| Compound | Symmetry | System | Functional | D(E) averaged from about 0.4 eV below to about 0.4 eV above EF [states/eV per atom] |
|---|---|---|---|---|
| TaWMo3P5 | P3m1, trigonal | C_P (site 4 of 5), 1 in 20 | LAK | 0.350 |
| Ti2CGe MAX phase | - | - | DFT-r2SCAN | 0.406 |